Within ωB97M-V//ωB97X-D3(BJ), the gas-phase dissociative electron attachment e⁻ + PH2(NMe2) → PH(NMe2)⁻ + H (remark: not checked against measurements) is found to have a thermochemical threshold energy at 0 K of 2.40 eV.
the ionizing collision of an electron with a free AlCl2(NH3) molecule producing AlCl(NH3) + Cl⁺ + 2e was studied in CCSD(T)//ωB97X-D3(BJ) (remark: not checked against measurements), where its thermochemical threshold energy at 0 K equals 16.60 eV.
Within B2GP-PLYP-D3(BJ)//ωB97X-D3(BJ), the gas-phase dissociative ionization e⁻ + EtCOMe → CH3CH2C(O)CH2 + H⁺ + 2 e⁻ (parent molecule: 2-butanone) (remark: this method's mean absolute error is over its lab check's limit) is found to have a thermochemical threshold energy at 0 K of 17.60 eV.
dissociative electron ionisation of an isolated CCl2BrI molecule into CCl2I⁺, atomic bromine and 2 outgoing electrons was studied in ωB97M-V//ωB97X-D3(BJ), where its thermochemical threshold energy at 0 K equals 9.96 eV.
Within B2GP-PLYP-D3(BJ)//ωB97X-D3(BJ), the gas-phase dissociative ionization e⁻ + WF6(NMe3) → WF6⁺ + NMe3 + 2 e⁻ (remark: not checked against measurements) is found to have a thermochemical threshold energy at 0 K of 14.32 eV.
the gas-phase dissociative electron attachment e⁻ + ZnMe2 → ZnMe + CH3⁻ was studied in PBE0-D3(BJ)//ωB97X-D3(BJ) (remark: not checked against measurements), where its thermochemical threshold energy at 0 K equals 3.12 eV.
Within PBE0-D3(BJ)//ωB97X-D3(BJ), the gas-phase dissociative ionization e⁻ + BMe(NEt2) → B(NEt2) + CH3⁺ + 2 e⁻ (remark: not checked against measurements) is found to have a thermochemical threshold energy at 0 K of 13.13 eV.
Within PBE0-D3(BJ)//ωB97X-D3(BJ), the electron-attachment-induced cleavage of vapor-phase CHBrI into neutral CHBr and the atomic iodine anion (remark: not checked against measurements; a ground state's spin is unsure) is found to have a thermochemical threshold energy at 0 K of -0.28 eV.
Within r²SCAN-D4//ωB97X-D3(BJ), the dissociative attachment process e + ZnF(OH) → F + Zn(OH)⁻ in the gas phase (remark: not checked against measurements) is found to have a thermochemical threshold energy at 0 K of 3.74 eV.
Within PBE0-D3(BJ)//ωB97X-D3(BJ), the gas-phase electron-impact dissociative ionization e + B(GeH3)Cl2 → BCl2⁺ + GeH3 + 2e (remark: not checked against measurements) is found to have a thermochemical threshold energy at 0 K of 10.81 eV.
the gas-phase dissociative ionization e⁻ + SiMe3(dmp) → SiMe2(dmp) + CH3⁺ + 2 e⁻ (dmp: 3-dimethylaminopropyl) was studied in PBE0-D3(BJ)//ωB97X-D3(BJ) (remark: not checked against measurements), where its thermochemical threshold energy at 0 K equals 13.73 eV.
Within r²SCAN-D4//ωB97X-D3(BJ), the gas-phase ion-pair formation e⁻ + Ga(CH2tBu)Cl2 → GaCl2⁻ + CH2tBu⁺ (rearranged) + e⁻ (remark: not checked against measurements) is found to have a thermochemical threshold energy at 0 K of 6.42 eV.
Within B2GP-PLYP-D3(BJ)//ωB97X-D3(BJ), the gas-phase dissociative electron attachment e⁻ + Hf(NMe2)3(OiPr) → Hf(NMe2)2(OiPr)⁻ + NMe2 (remark: not checked against measurements) is found to have a thermochemical threshold energy at 0 K of 3.93 eV.
Within ωB97M-V//ωB97X-D3(BJ), the gas-phase electron-impact dissociative ionization e + MgI(NH2) → MgI⁺ + NH2 + 2e (remark: not checked against measurements) is found to have a thermochemical threshold energy at 0 K of 10.94 eV.
the electron-attachment-induced cleavage of vapor-phase BH2(OH2) into neutral BH(OH2) and the atomic hydrogen anion was studied in B2GP-PLYP-D3(BJ)//ωB97X-D3(BJ) (remark: not checked against measurements; a structure keeps a stray imaginary mode; the neutral has a lower form), where its thermochemical threshold energy at 0 K equals 3.30 eV.
the gas-phase ion-pair formation e⁻ + Ge(OH)(hfac) → Ge(OH)⁺ + hfac⁻ + e⁻ (hfac: hexafluoroacetylacetonato) was studied in B2GP-PLYP-D3(BJ)//ωB97X-D3(BJ) (remark: not checked against measurements), where its thermochemical threshold energy at 0 K equals 7.07 eV.
Within ωB97M-V//ωB97X-D3(BJ), the gas-phase dissociative electron attachment e⁻ + WO2(NMe2) → WO2 + NMe2⁻ (remark: not checked against measurements; spin-contaminated) is found to have a thermochemical threshold energy at 0 K of 3.84 eV.
Within ωB97M-V//ωB97X-D3(BJ), the gas-phase ion-pair formation e⁻ + Cu(acac)(SMe2) → Cu(acac)⁻ + Me2S⁺ + e⁻ (acac: acetylacetonato) (remark: not checked against measurements) is found to have a thermochemical threshold energy at 0 K of 9.52 eV.
Within B2GP-PLYP-D3(BJ)//ωB97X-D3(BJ), the gas-phase dissociative electron attachment e⁻ + CoHF → CoH + F⁻ (remark: not checked against measurements; spin-contaminated; an electronic state is unsure) is found to have a thermochemical threshold energy at 0 K of 2.15 eV.
dissociative electron ionisation of an isolated MoHCl2 molecule into MoCl2⁺, atomic hydrogen and 2 outgoing electrons was studied in B2GP-PLYP-D3(BJ)//ωB97X-D3(BJ) (remark: not checked against measurements), where its thermochemical threshold energy at 0 K equals 10.97 eV.
Within PBE0-D3(BJ)//ωB97X-D3(BJ), the gas-phase dissociative electron attachment e⁻ + SnMe3(GeH3) → SnMe2(GeH3) + CH3⁻ (remark: not checked against measurements) is found to have a thermochemical threshold energy at 0 K of 2.89 eV.
Within PBE0-D3(BJ)//ωB97X-D3(BJ), the gas-phase dissociative electron attachment e⁻ + HNiPr2 → NiPr2 + H⁻ (parent molecule: diisopropylamine) (remark: not checked against measurements) is found to have a thermochemical threshold energy at 0 K of 3.23 eV.
Within ωB97M-V//ωB97X-D3(BJ), the gas-phase dissociative ionization e⁻ + GaCl3(C2H4) → GaCl2(C2H4) + Cl⁺ + 2 e⁻ (remark: not checked against measurements) is found to have a thermochemical threshold energy at 0 K of 17.14 eV.
Within B2GP-PLYP-D3(BJ)//ωB97X-D3(BJ), the gas-phase ion-pair formation e⁻ + Ni(dmamp) → Ni⁻ + dmamp⁺ (rearranged) + e⁻ (dmamp: 1-dimethylamino-2-methyl-2-propoxo) (remark: not checked against measurements; the double hybrid and the other functionals disagree; spin-contaminated; an electronic state is unsure) is found to have a thermochemical threshold energy at 0 K of 6.31 eV.
the gas-phase ion-pair formation e⁻ + SiH2(OH) → SiH(OH)⁺ + H⁻ + e⁻ was studied in PBE0-D3(BJ)//ωB97X-D3(BJ) (remark: not checked against measurements), where its thermochemical threshold energy at 0 K equals 10.44 eV.
the gas-phase dissociative ionization e⁻ + BH(OEt) → B(OEt) + H⁺ + 2 e⁻ was studied in ωB97M-V//ωB97X-D3(BJ) (remark: not checked against measurements), where its thermochemical threshold energy at 0 K equals 15.69 eV.
Within ωB97M-V//ωB97X-D3(BJ), the gas-phase dissociative electron attachment e⁻ + SiCl2(PMe3) → SiCl2⁻ + PMe3 (remark: not checked against measurements) is found to have a thermochemical threshold energy at 0 K of -0.05 eV.
Within ωB97M-V//ωB97X-D3(BJ), the gas-phase dissociative ionization e⁻ + MoCl4(PMe3)2 → MoCl3(PMe3)2 + Cl⁺ + 2 e⁻ (remark: not checked against measurements) is found to have a thermochemical threshold energy at 0 K of 16.13 eV.
the gas-phase dissociative ionization e⁻ + WOCl4(OH2) → WCl4(OH2) + O⁺ + 2 e⁻ was studied in r²SCAN-D4//ωB97X-D3(BJ) (remark: not checked against measurements), where its thermochemical threshold energy at 0 K equals 19.99 eV.
the gas-phase ion-pair formation e⁻ + NFCl → NF⁺ + Cl⁻ + e⁻ was studied in ωB97M-V//ωB97X-D3(BJ) (remark: not checked against measurements), where its thermochemical threshold energy at 0 K equals 10.66 eV.
the gas-phase dissociative ionization e⁻ + InMe3(NMe3) → InMe3⁺ + NMe3 + 2 e⁻ was studied in B2GP-PLYP-D3(BJ)//ωB97X-D3(BJ) (remark: not checked against measurements), where its thermochemical threshold energy at 0 K equals 8.84 eV.
Within r²SCAN-D4//ωB97X-D3(BJ), the gas-phase dissociative ionization e⁻ + SiH3(CH2tBu) → SiH2(CH2tBu) + H⁺ + 2 e⁻ (remark: not checked against measurements) is found to have a thermochemical threshold energy at 0 K of 17.31 eV.